Relaxed structures from a DFT study of these cases:
- an O vacancy with 2 N in place of 2 O beside it near the interface of amorphous HfO2 on amorphous SiO2
- an O vacancy near the interface of amorphous HfO2 on amorphous SiO2

They can include metastable forms and reference structures, such as a clean host or a free molecule. Learned potentials proposed many of the starting structures, and made any amorphous part.

A periodic cell (Hf40N2O147Si35, charge +2), relaxed in HSE06:
224
Lattice="11 0 0 0 11 0 0 0 24.3671" pbc="T T T"
Hf 7.96 7.422 0.028
Si 7.953 2.431 0.139
O 6.968 3.732 0.07
Hf 3.203 10.792 0.238
O 0.733 8.678 0.427
O 1.104 3.351 0.547
O 7.018 1.287 0.886
Hf 4.265 7.63 0.906
O 9.265 2.879 1.026
Hf 10.531 4.738 1.067
O 6.179 8.094 1.194
Hf 10.734 10.285 1.169
O 1.478 0.301 1.306
O 8.653 5.846 1.308
O 8.976 8.744 1.345
Hf 7.243 10.149 1.45
O 9.082 0.212 1.944
O 3.883 0.913 1.861
O 3.339 9.31 1.869
Hf 2.172 2.199 2.042
O 0.534 5.996 2.286
O 4.137 3.375 2.415
O 3.349 6.74 2.483
Hf 5.615 1.978 2.607
O 7.346 3.016 2.899
O 0.151 9.145 2.905
O 5.784 10.857 2.865
O 0.228 1.817 3.01
Hf 9.24 1.971 3.043
Hf 7.776 4.992 2.977
O 9.737 4.238 3.169
Hf 1.596 7.699 3.214
O 7.555 9.279 3.284
O 1.777 3.774 3.378
Hf 9.3 8.345 3.384
O 5.82 5.503 3.467
Hf 3.621 10.534 3.481
Hf 3.757 5.004 3.592
O 2.527 1.147 3.943
O 8.202 6.708 4.06
O 8.181 0.676 4.331
Hf 0.304 5.104 4.286
O 10.846 7.194 4.46
O 2.649 8.872 4.468
O 5.346 1.763 4.57
O 2.109 6.103 4.644
Hf 6.619 10.236 4.788
Hf 1.072 2.11 4.982
O 9.921 2.441 5.169
O 4.627 10.262 5.156
O 7.473 4.489 5.271
Hf 6.462 6.36 5.329
O 6.086 8.311 5.334
O 9.25 9.095 5.327
O 3.819 4.005 5.373
O 0.236 0.292 5.613
O 4.447 6.395 5.637
O 1.176 3.988 5.814
O 10.056 5.366 5.955
Hf 9.163 0.478 6.068
Hf 4.059 8.45 6.092
Hf 4.404 2.263 6.238
Hf 9.778 7.372 6.255
Hf 8.879 3.745 6.402
O 2.393 1.746 6.624
Hf 2.66 5.265 6.632
O 7.284 10.718 6.661
O 7.886 6.715 6.927
O 8.29 1.943 7.121
O 2.783 9.854 7.132
Hf 0.835 10.122 7.073
O 0.338 8.123 7.293
O 4.842 0.652 7.446
O 5.843 2.924 7.572
O 3.038 7.11 7.556
O 9.861 10.454 7.735
O 4.972 8.822 7.861
O 3.296 3.785 8.027
O 1.067 5.603 8.085
Hf 6.722 1.008 8.17
O 0.016 2.99 8.177
O 8.768 4.343 8.345
O 5.465 5.734 8.402
Hf 1.817 2.264 8.53
O 1.06 0.322 8.682
Hf 7.537 5.986 8.814
Hf 3.903 10.454 8.795
Hf 1.548 7.404 9.063
Hf 5.048 3.886 9.241
Hf 10.681 4.66 9.257
Hf 4.627 7.451 9.274
O 9.383 6.481 9.531
O 6.755 7.715 9.511
O 5.982 10.525 9.529
O 8.413 1.103 9.591
O 3.35 1.334 9.627
O 3.004 8.787 9.593
Hf 10.173 10.808 9.704
O 0.218 8.843 9.904
O 5.95 2.18 10.082
O 3.165 6.244 10.087
O 6.875 4.555 10.165
O 1.304 3.539 10.381
Hf 7.954 2.829 10.537
O 0.652 6.222 10.625
O 8.915 9.46 10.562
Hf 6.946 9.247 10.726
O 9.761 3.702 10.905
O 3.921 3.772 10.994
Hf 9.973 7.692 11.011
O 10.856 0.921 11.167
O 5.037 8.363 11.243
Hf 4.171 1.725 11.504
Hf 2.35 5.078 11.474
O 4.1 10.704 11.637
Hf 0.203 2.654 11.908
N 7.856 7.543 11.956
O 8.079 2.167 12.357
Si 4.297 9.293 12.371
O 2.36 1.906 12.515
O 7.292 10.634 12.697
O 10.752 7.605 12.845
O 5.567 1.688 12.917
O 0.809 4.396 12.997
O 2.907 8.805 13.05
Si 7.072 1.248 13.195
O 3.135 5.752 13.16
Si 7.169 6.613 13.213
O 5.595 6.476 13.392
N 7.93 8.106 13.469
O 5.366 9.329 13.616
O 7.916 5.347 13.797
Si 6.962 9.448 13.836
Si 1.808 1.423 13.994
O 0.405 2.26 14.01
O 1.476 10.84 13.982
Si 4.361 5.759 14.185
Si 0.342 7.222 14.219
Si 2.211 9.462 14.365
Si 0.233 4.132 14.569
O 4.861 4.274 14.606
O 7.484 1.27 14.748
O 9.639 3.814 14.761
O 0.195 5.852 14.89
O 1.131 8.376 14.938
O 2.859 1.803 15.124
Si 8.377 4.691 15.212
O 7.444 9.793 15.312
O 3.285 9.728 15.5
O 4.016 6.552 15.563
O 7.165 3.823 15.816
Si 7.921 0.229 15.899
Si 5.566 3.778 15.993
O 0.951 3.858 15.995
O 9.496 0.315 16.201
O 8.753 5.842 16.293
O 5.068 2.293 16.369
Si 3.524 1.907 16.607
O 0.636 1.474 17.096
Si 4.459 6.255 17.111
Si 3.533 10.006 17.065
O 5.039 4.751 17.169
O 7.165 0.373 17.296
Si 1.158 3.007 17.345
O 3.303 0.546 17.402
O 5.077 9.757 17.354
O 2.76 3.002 17.51
O 5.686 7.206 17.505
Si 10.268 0.75 17.56
Si 9.01 5.819 17.898
O 2.557 9.078 17.922
O 3.267 6.554 18.154
Si 6.323 10.319 18.175
O 10.356 6.595 18.321
O 9.444 1.82 18.442
O 8.981 4.299 18.391
O 10.437 10.48 18.532
O 7.154 9.003 18.613
O 0.432 3.531 18.693
O 7.864 6.514 18.734
Si 6.627 7.486 18.78
Si 2.715 7.856 18.965
Si 9.892 3.212 19.123
O 5.944 0.128 19.507
O 1.327 7.52 19.633
Si 10.769 7.217 19.762
Si 9.927 10.177 20.046
O 3.697 8.375 20.148
O 5.938 7.146 20.196
O 9.984 8.575 20.172
O 8.442 10.718 20.382
Si 7.042 0.487 20.632
O 7.274 2.075 20.668
O 9.65 3.145 20.723
O 10.495 6.165 20.974
Si 4.711 7.591 21.135
O 10.935 10.938 21.07
Si 8.288 2.934 21.578
O 3.892 6.335 21.738
O 6.365 0.046 22.018
O 7.632 4.354 21.954
O 5.34 8.582 22.266
Si 0.402 0.366 22.543
Si 10.615 6.628 22.53
O 0.967 7.589 22.469
O 0.937 1.909 22.566
O 5.082 4.234 22.711
O 2.5 4.164 22.769
Si 3.782 5.184 22.889
O 1.703 10.328 22.919
O 8.481 2.135 22.995
O 9.331 7.451 23.012
Si 6.059 9.833 22.997
Si 6.573 4.658 23.141
Si 1.566 8.697 23.438
Si 1.872 2.862 23.503
O 10.768 5.431 23.622
O 6.657 6.194 23.551
O 10.37 0.018 23.703
O 3.136 8.641 23.834
O 7.426 9.419 23.779
O 2.964 1.858 24.168
O 5.159 10.387 24.235
O 3.828 5.954 24.303

A periodic cell (Hf40N2O147Si35, charge +1, net moment 1 μB), relaxed in HSE06:
224
Lattice="11 0 0 0 11 0 0 0 24.3671" pbc="T T T"
Hf 8.002 7.515 0.116
Si 8.024 2.448 0.245
O 7.147 3.815 0.169
Hf 3.431 10.724 0.244
O 1.351 3.213 0.493
O 6.995 1.368 0.944
Hf 4.39 7.513 0.929
O 1.098 8.644 0.941
O 9.354 2.822 1.135
O 6.223 8.206 1.09
O 1.725 0.308 1.335
Hf 10.869 4.378 1.254
O 9.053 8.924 1.265
Hf 7.249 10.198 1.385
Hf 10.823 10.549 1.537
O 3.723 9.352 1.829
O 4.099 0.917 1.869
O 8.501 6.416 1.911
O 8.944 0.255 1.965
Hf 2.422 2.154 2.007
O 0.656 5.913 2.263
O 3.415 6.74 2.509
O 4.134 3.41 2.552
Hf 5.671 1.991 2.759
O 0.037 1.285 2.949
O 7.352 3.09 3.029
O 10.988 9.181 3.048
O 5.917 10.858 2.951
Hf 9.129 1.914 3.145
Hf 1.474 7.719 3.058
O 7.462 9.066 3.145
O 1.318 3.482 3.177
O 9.751 4.219 3.179
Hf 9.183 8.126 3.187
Hf 7.835 5.078 3.328
Hf 3.77 10.49 3.475
Hf 3.954 5.143 3.732
O 5.915 5.517 3.708
O 2.555 1.088 3.864
Hf 0.316 5.057 4.297
O 10.812 7.127 4.316
O 2.659 8.823 4.329
O 8.094 0.593 4.373
O 5.239 1.695 4.649
O 2.127 5.969 4.627
O 8.223 6.675 4.561
Hf 1.009 1.941 4.828
Hf 6.755 9.945 4.8
O 4.742 10.052 5.131
O 9.874 2.321 5.153
O 9.007 9.073 5.22
O 3.725 3.837 5.316
O 0.148 0.167 5.502
O 6.107 8.071 5.485
O 7.564 4.408 5.558
O 4.417 6.209 5.631
O 1.118 3.803 5.718
O 10.073 5.328 5.933
Hf 6.478 6.164 5.9
Hf 4.055 8.306 6.038
Hf 9.103 0.387 6.091
Hf 9.607 7.342 6.115
Hf 4.292 2.143 6.325
O 2.263 1.542 6.545
Hf 9.095 3.629 6.59
Hf 2.581 5.057 6.572
O 7.256 10.628 6.697
Hf 0.847 10.048 6.926
O 0.315 8.04 7.079
O 2.772 9.636 7.1
O 8.316 1.85 7.268
O 8.012 6.846 7.316
O 3.011 6.897 7.449
O 4.779 0.462 7.46
O 5.749 2.772 7.639
O 9.867 10.256 7.632
O 3.253 3.562 7.906
O 4.977 8.599 7.856
O 0.965 5.415 7.961
O 10.887 2.93 8.079
O 5.746 5.68 8.126
Hf 6.65 0.875 8.193
O 8.86 4.484 8.388
Hf 1.706 2.122 8.452
O 1.013 0.19 8.564
Hf 1.423 7.294 8.694
Hf 3.87 10.248 8.82
Hf 7.662 5.922 9.147
Hf 4.558 7.181 9.211
Hf 4.979 3.828 9.268
Hf 10.669 4.513 9.389
O 3.258 1.239 9.474
O 2.945 8.427 9.456
O 5.897 10.327 9.569
Hf 10.196 10.543 9.608
O 8.22 0.611 9.714
O 0.302 8.723 9.734
O 3.586 5.533 9.807
O 5.825 1.995 10.126
O 6.848 4.299 10.127
O 9.363 6.234 10.195
O 1.243 3.38 10.314
O 0.861 6.07 10.352
O 6.436 7.185 10.364
O 9.071 9.182 10.613
Hf 7.699 2.556 10.929
O 9.605 3.282 10.898
O 10.865 0.711 11.002
O 3.866 3.482 11.048
Hf 7.304 10.014 11.001
O 3.597 10.399 11.084
Hf 10.48 7.605 11.235
O 4.332 7.701 11.33
Hf 4.008 1.508 11.393
Hf 2.38 4.944 11.398
Hf 0.19 2.385 11.905
Si 5.991 7.55 11.963
Si 4.041 9.179 12.003
O 7.598 0.596 12.137
O 5.686 9.311 12.227
O 2.265 1.723 12.435
O 1.194 7.416 12.373
N 7.558 8.176 12.454
O 7.17 2.875 12.786
O 0.753 4.242 12.874
O 5.184 1.137 12.981
O 3.211 5.602 13
O 5.651 6.491 13.123
Si 6.739 1.393 13.309
N 9.975 7.859 13.296
O 3.393 8.989 13.419
O 0.222 1.799 13.812
Si 0.529 7.458 13.854
Si 8.451 7.985 13.945
Si 1.771 1.392 13.991
Si 4.432 5.838 13.986
O 9.454 4.496 14.212
O 1.864 10.848 14.317
Si 0.093 4.576 14.371
O 4.916 4.402 14.522
O 7.335 0.905 14.706
O 0.557 6.078 14.676
Si 2.502 9.44 14.682
O 7.969 6.656 14.767
O 8.176 9.345 14.777
O 1.267 8.454 14.888
O 2.78 2.174 14.964
Si 8.425 5.178 15.283
O 4.066 6.745 15.295
Si 7.906 10.69 15.621
O 0.494 3.769 15.712
O 7.166 4.235 15.729
Si 5.567 4.069 15.961
O 3.47 9.527 15.954
O 9.242 0.142 16.393
O 4.976 2.614 16.392
Si 3.404 2.197 16.465
O 9.328 5.365 16.601
O 6.731 10.379 16.655
Si 4.342 6.577 16.894
O 0.402 1.503 17.022
Si 0.856 3.077 17.12
O 4.971 5.091 17.07
O 3.17 0.789 17.188
O 2.462 3.219 17.298
O 5.476 7.582 17.439
Si 3.387 10.227 17.41
Si 10.099 0.742 17.616
O 3.064 6.89 17.836
Si 9.003 5.712 18.128
O 7.686 6.581 18.173
Si 6.301 10.257 18.183
O 2.287 9.409 18.268
O 4.725 10.087 18.255
O 9.262 1.857 18.448
O 0.16 3.636 18.484
O 10.238 6.541 18.695
Si 6.503 7.483 18.686
O 10.464 10.573 18.677
O 7.008 8.999 18.918
O 6.706 0.55 19.028
O 8.711 4.375 18.976
Si 2.628 7.981 18.975
Si 9.769 3.191 19.209
O 1.373 7.436 19.775
Si 10.826 7.174 20.034
O 5.917 6.879 20.066
O 3.747 8.254 20.115
Si 10.093 10.174 20.206
O 10.08 8.572 20.362
Si 7.27 0.553 20.529
O 8.688 10.808 20.637
O 9.813 2.949 20.824
O 7.342 2.113 20.891
Si 4.766 7.446 21.062
O 0.168 10.794 21.243
O 10.655 6.115 21.255
O 6.291 10.803 21.564
Si 8.46 2.902 21.726
O 3.955 6.225 21.735
O 7.899 4.372 22.087
O 5.447 8.422 22.177
O 1.143 1.748 22.621
Si 0.548 0.229 22.733
O 2.693 4.038 22.714
O 5.302 4.208 22.703
Si 10.705 6.487 22.827
Si 6.149 9.763 22.772
Si 3.95 5.088 22.886
O 1.054 7.428 22.934
O 8.602 2.093 23.138
Si 6.761 4.679 23.202
O 9.447 7.37 23.205
O 1.796 10.161 23.165
Si 2.124 2.725 23.452
O 6.775 6.206 23.633
O 7.495 9.434 23.635
Si 1.691 8.582 23.808
O 10.735 5.24 23.875
O 3.306 8.52 23.912
O 10.534 10.979 23.93
O 5.288 10.482 23.955
O 3.244 1.793 24.138
O 3.956 5.815 24.321

A periodic cell (Hf40N2O147Si35, charge +1, net moment 1 μB), relaxed in HSE06:
224
Lattice="11 0 0 0 11 0 0 0 24.3671" pbc="T T T"
O 7.124 3.815 0.099
Hf 8.005 7.525 0.091
Si 7.985 2.441 0.194
Hf 3.396 10.754 0.226
O 1.308 3.208 0.48
O 6.965 1.387 0.947
Hf 4.365 7.567 0.907
O 1.054 8.694 0.895
O 9.331 2.834 1.06
O 6.22 8.186 1.074
Hf 10.837 4.42 1.206
O 1.712 0.324 1.323
O 9.041 8.951 1.255
Hf 7.234 10.223 1.376
Hf 10.807 10.567 1.516
O 3.682 9.377 1.825
O 8.933 0.285 1.945
O 4.071 0.952 1.856
O 8.518 6.435 1.866
Hf 2.382 2.169 2.013
O 0.667 5.926 2.228
O 4.117 3.437 2.538
O 3.399 6.783 2.484
Hf 5.656 2.026 2.748
O 0.043 1.312 2.938
O 7.344 3.129 2.986
O 10.99 9.21 3.036
O 5.876 10.887 2.957
Hf 9.136 1.955 3.103
O 9.751 4.241 3.125
Hf 1.478 7.748 3.057
O 7.454 9.123 3.143
O 1.324 3.499 3.189
Hf 9.172 8.17 3.164
Hf 7.835 5.109 3.288
Hf 3.744 10.52 3.47
Hf 3.957 5.188 3.686
O 5.913 5.569 3.658
O 2.548 1.119 3.871
O 8.093 0.651 4.344
Hf 0.332 5.067 4.269
O 10.815 7.15 4.277
O 2.668 8.857 4.337
O 8.222 6.728 4.504
O 2.123 6.024 4.594
O 5.276 1.764 4.66
Hf 6.721 10.022 4.789
Hf 1.023 1.983 4.862
O 9.9 2.378 5.116
O 9.018 9.135 5.215
O 4.699 10.153 5.166
O 3.785 3.911 5.312
O 6.085 8.149 5.444
O 7.553 4.461 5.489
O 0.167 0.221 5.589
O 4.4 6.309 5.561
O 1.186 3.854 5.699
Hf 6.481 6.234 5.831
O 10.082 5.355 5.884
Hf 4.054 8.389 6.049
Hf 9.098 0.42 6.06
Hf 9.658 7.398 6.064
Hf 4.351 2.226 6.341
Hf 9.067 3.687 6.534
Hf 2.645 5.154 6.531
O 2.311 1.598 6.587
O 7.235 10.706 6.671
O 0.292 8.172 7.068
Hf 0.768 10.198 7.125
O 8.326 1.907 7.192
O 8.04 6.884 7.192
O 2.646 9.579 7.348
O 4.779 0.558 7.514
O 3.184 6.944 7.501
O 5.789 2.851 7.67
O 9.782 10.377 7.735
O 1.028 5.639 7.822
O 4.993 8.742 7.808
O 3.304 3.694 7.934
O 10.991 3.085 8.019
O 5.79 5.745 8.035
Hf 6.691 0.95 8.198
O 8.89 4.52 8.347
Hf 1.79 2.245 8.474
Hf 1.59 7.521 8.586
O 0.847 0.45 8.702
Hf 4.008 10.325 8.931
Hf 7.691 6.043 9.037
Hf 10.77 4.684 9.226
Hf 4.747 7.292 9.192
Hf 4.998 3.947 9.327
O 6.053 10.384 9.491
O 3.238 1.273 9.569
O 8.344 1.03 9.687
O 3.154 8.479 9.65
O 0.419 8.924 9.691
Hf 10.096 10.815 9.727
O 6.664 7.583 9.867
O 3.804 5.691 9.952
O 9.488 6.4 9.988
O 6.859 4.5 10.145
O 5.842 2.152 10.178
O 1.011 6.264 10.179
O 1.299 3.552 10.27
Hf 7.828 2.733 10.739
O 9.136 9.246 10.656
O 9.721 3.55 10.823
Hf 7.197 9.361 10.907
Hf 10.613 7.673 11.025
O 3.83 3.6 11.104
O 4.038 10.541 11.177
O 10.745 0.839 11.258
Hf 4.094 1.654 11.494
Hf 2.414 5.162 11.466
O 4.677 7.989 11.67
Hf 0.237 2.626 11.815
O 7.173 10.846 12.127
Si 3.931 9.383 12.267
O 1.116 7.096 12.379
O 2.248 1.709 12.511
O 7.703 2.316 12.602
N 7.235 8.051 12.627
O 0.884 4.376 12.807
O 2.48 9.335 12.919
O 5.302 1.408 13.049
O 3.263 5.668 13.139
N 9.875 7.7 13.149
Si 5.651 7.946 13.074
Si 6.868 1.021 13.178
O 4.998 9.394 13.513
Si 0.417 7.2 13.834
O 0.313 2.412 13.948
Si 8.316 7.824 13.895
Si 1.687 1.515 14.053
O 5.37 6.775 14.092
O 1.172 0.024 14.338
O 9.514 4.173 14.324
Si 0.175 4.236 14.414
Si 4.186 5.726 14.424
Si 1.916 9.61 14.42
O 7.44 0.578 14.628
O 8.065 6.397 14.62
O 4.829 4.279 14.696
O 0.352 5.886 14.684
O 0.87 8.441 14.744
O 8.437 9.096 14.891
O 2.833 1.951 15.072
Si 8.475 4.966 15.29
O 3.065 9.63 15.518
Si 8.243 10.556 15.588
O 7.184 4.051 15.711
O 3.54 6.268 15.814
O 0.721 3.86 15.922
Si 5.613 3.828 16.043
O 9.65 0.175 16.095
O 5.077 2.334 16.402
Si 3.498 1.971 16.565
O 9.277 5.325 16.628
Si 3.465 10.002 17.033
O 7.485 10.357 16.971
O 0.603 1.483 17.075
O 5.031 9.803 17.202
O 3.241 0.568 17.295
Si 1.044 3.043 17.262
O 5.063 4.731 17.28
Si 4.221 6.119 17.285
O 2.662 3.065 17.424
Si 10.239 0.729 17.498
O 5.361 7.209 17.619
O 2.62 9.052 18.015
Si 6.339 10.133 18.042
Si 9.057 5.703 18.16
O 9.325 1.857 18.252
O 7.761 6.597 18.339
O 3.076 6.413 18.39
O 0.293 3.536 18.622
O 10.347 6.521 18.648
O 10.485 10.566 18.607
Si 6.444 7.329 18.813
O 6.228 0.39 19.043
O 8.817 4.347 18.991
O 6.737 8.896 18.996
Si 2.716 7.849 19.09
Si 9.818 3.106 19.175
O 1.333 7.703 19.858
Si 10.809 7.245 20.001
Si 9.97 10.187 20.105
O 5.93 6.756 20.237
O 3.834 8.298 20.178
O 9.938 8.584 20.268
O 8.501 10.785 20.338
Si 7.058 0.493 20.424
O 7.22 2.056 20.752
O 9.73 2.762 20.77
O 10.64 6.179 21.217
Si 4.781 7.434 21.164
O 10.951 10.822 21.234
Si 8.349 2.793 21.632
O 6.234 10.799 21.618
O 3.862 6.271 21.794
O 7.843 4.286 21.981
O 5.455 8.402 22.284
O 1.091 1.765 22.574
Si 0.463 0.253 22.689
O 2.654 4.058 22.737
O 5.268 4.245 22.667
Si 10.698 6.531 22.794
Si 6.139 9.771 22.832
Si 3.913 5.101 22.913
O 1.072 7.424 22.915
O 8.464 2.013 23.067
Si 6.756 4.671 23.123
O 1.727 10.187 23.093
O 9.474 7.452 23.193
Si 2.073 2.724 23.43
O 6.856 6.2 23.534
O 7.51 9.468 23.652
O 10.7 5.268 23.825
Si 1.654 8.624 23.767
O 10.496 0.031 23.928
O 3.271 8.585 23.89
O 5.299 10.475 24.041
O 3.206 1.787 24.083
O 3.972 5.831 24.347

A periodic cell (Hf40N2O147Si35), relaxed in HSE06:
224
Lattice="11 0 0 0 11 0 0 0 24.3671" pbc="T T T"
O 7.125 3.814 0.09
Hf 8.001 7.525 0.104
Si 7.985 2.441 0.194
Hf 3.398 10.761 0.229
O 1.313 3.204 0.475
O 6.962 1.389 0.943
Hf 4.358 7.57 0.915
O 1.053 8.706 0.9
O 9.329 2.833 1.06
O 6.213 8.188 1.069
Hf 10.843 4.41 1.224
O 1.708 0.334 1.313
O 9.035 8.954 1.26
Hf 7.231 10.23 1.382
Hf 10.804 10.572 1.52
O 3.693 9.389 1.825
O 8.928 0.288 1.941
O 4.066 0.962 1.856
O 8.499 6.443 1.88
Hf 2.376 2.175 2.021
O 0.652 5.936 2.228
O 4.102 3.443 2.542
O 3.386 6.79 2.486
Hf 5.646 2.034 2.764
O 0.035 1.307 2.936
O 7.337 3.131 2.989
O 10.98 9.216 3.038
O 5.871 10.898 2.96
Hf 9.129 1.956 3.111
O 9.739 4.245 3.125
Hf 1.466 7.751 3.071
O 7.442 9.127 3.142
O 1.3 3.51 3.168
Hf 9.16 8.174 3.175
Hf 7.821 5.114 3.313
Hf 3.738 10.527 3.475
Hf 3.945 5.196 3.7
O 5.898 5.571 3.655
O 2.535 1.126 3.869
O 8.087 0.651 4.341
Hf 0.317 5.075 4.272
O 10.803 7.157 4.282
O 2.656 8.873 4.328
O 8.214 6.739 4.513
O 2.107 6.039 4.59
O 5.255 1.776 4.666
Hf 6.713 10.019 4.798
Hf 1.013 1.984 4.877
O 9.896 2.379 5.112
O 9.006 9.139 5.215
O 4.694 10.155 5.164
O 3.767 3.922 5.315
O 6.077 8.148 5.449
O 7.548 4.471 5.491
O 0.163 0.222 5.599
O 4.384 6.318 5.567
O 1.176 3.863 5.684
O 10.069 5.362 5.883
Hf 6.468 6.236 5.865
Hf 9.089 0.418 6.066
Hf 9.648 7.402 6.078
Hf 4.04 8.397 6.064
Hf 4.336 2.243 6.361
Hf 9.07 3.684 6.548
Hf 2.626 5.169 6.548
O 2.296 1.619 6.588
O 7.224 10.708 6.669
O 0.284 8.177 7.067
Hf 0.76 10.202 7.144
O 8.308 1.91 7.175
O 8.033 6.888 7.201
O 2.645 9.608 7.335
O 4.768 0.567 7.507
O 3.152 6.963 7.501
O 5.773 2.861 7.681
O 9.768 10.383 7.734
O 1.008 5.643 7.814
O 4.981 8.744 7.805
O 3.287 3.705 7.933
O 10.965 3.099 7.985
O 5.772 5.758 8.02
Hf 6.679 0.959 8.208
O 8.856 4.505 8.35
Hf 1.766 2.26 8.491
Hf 1.557 7.528 8.617
O 0.829 0.47 8.703
Hf 4.003 10.338 8.938
Hf 7.678 6.045 9.055
Hf 10.744 4.684 9.234
Hf 4.727 7.294 9.197
Hf 4.97 3.953 9.356
O 6.039 10.392 9.477
O 3.227 1.281 9.562
O 3.141 8.491 9.647
O 8.334 1.047 9.675
O 0.406 8.943 9.686
Hf 10.088 10.792 9.737
O 6.641 7.586 9.848
O 3.785 5.701 9.96
O 9.473 6.385 9.966
O 5.831 2.153 10.18
O 6.835 4.507 10.154
O 0.979 6.249 10.167
O 1.274 3.542 10.251
O 9.107 9.23 10.614
Hf 7.816 2.733 10.745
O 9.71 3.546 10.823
Hf 7.186 9.35 10.914
O 3.815 3.599 11.104
Hf 10.586 7.646 11.08
O 4.045 10.552 11.172
O 10.721 0.834 11.263
Hf 4.086 1.663 11.504
Hf 2.364 5.23 11.516
O 4.694 8.009 11.679
Hf 0.231 2.617 11.817
O 7.17 10.874 12.093
Si 3.948 9.4 12.276
O 1.216 7.051 12.352
O 2.236 1.685 12.508
O 7.698 2.326 12.611
N 7.252 8.06 12.603
O 0.892 4.359 12.795
O 2.496 9.361 12.915
N 9.92 7.632 13.042
O 5.301 1.416 13.053
Si 5.686 7.973 13.087
Si 6.869 1.02 13.175
O 3.299 5.646 13.156
O 5.022 9.424 13.514
Si 0.388 7.186 13.767
Si 8.434 7.802 13.802
O 0.315 2.404 13.946
Si 1.677 1.493 14.052
O 5.37 6.817 14.114
O 9.526 4.186 14.329
O 1.169 0.005 14.355
Si 0.183 4.258 14.419
Si 4.214 5.743 14.439
Si 1.909 9.581 14.418
O 7.446 0.554 14.614
O 8.056 6.416 14.607
O 4.869 4.3 14.709
O 0.422 5.879 14.668
O 0.916 8.383 14.728
O 8.458 9.07 14.848
O 2.834 1.94 15.061
Si 8.485 5.007 15.272
O 3.069 9.629 15.516
Si 8.256 10.505 15.55
O 7.214 4.065 15.733
O 3.567 6.263 15.838
O 0.708 3.844 15.93
O 9.646 0.155 16.088
Si 5.643 3.833 16.052
O 5.091 2.336 16.389
Si 3.512 1.966 16.547
O 9.288 5.369 16.617
O 7.491 10.307 16.939
Si 3.47 9.995 17.024
O 0.61 1.459 17.074
O 5.032 9.778 17.213
O 3.267 0.565 17.289
Si 1.052 3.021 17.256
O 5.081 4.714 17.304
Si 4.25 6.108 17.301
O 2.669 3.051 17.414
Si 10.24 0.707 17.483
O 5.402 7.188 17.633
O 2.623 9.056 18.022
Si 6.357 10.114 18.022
O 9.332 1.834 18.25
Si 9.085 5.702 18.156
O 3.108 6.417 18.41
O 7.805 6.605 18.402
O 0.31 3.504 18.627
O 10.489 10.549 18.601
O 10.386 6.495 18.662
Si 6.472 7.325 18.833
O 6.261 0.383 19.016
O 8.836 4.331 18.964
O 6.749 8.897 19.008
Si 2.732 7.853 19.094
Si 9.827 3.087 19.164
O 1.355 7.695 19.874
Si 10.83 7.232 20.01
Si 9.983 10.176 20.1
O 3.846 8.31 20.185
O 5.94 6.758 20.256
O 9.957 8.572 20.27
O 8.515 10.774 20.346
Si 7.069 0.476 20.409
O 7.221 2.04 20.749
O 9.727 2.754 20.763
O 10.652 6.174 21.233
Si 4.785 7.437 21.17
O 10.963 10.816 21.229
Si 8.348 2.784 21.626
O 6.238 10.779 21.598
O 3.859 6.275 21.794
O 7.837 4.277 21.968
O 5.455 8.398 22.298
O 1.09 1.765 22.571
Si 0.465 0.251 22.688
O 2.655 4.06 22.735
O 5.267 4.251 22.663
Si 10.7 6.527 22.811
Si 6.141 9.772 22.829
Si 3.913 5.105 22.913
O 1.073 7.424 22.931
O 8.466 2.012 23.065
Si 6.759 4.671 23.116
O 1.729 10.188 23.093
O 9.475 7.447 23.206
Si 2.077 2.722 23.427
O 6.865 6.199 23.527
O 7.509 9.472 23.655
O 10.702 5.263 23.838
Si 1.653 8.629 23.774
O 10.495 0.028 23.924
O 3.27 8.587 23.896
O 5.296 10.489 24.026
O 3.216 1.784 24.063
O 3.972 5.834 24.346
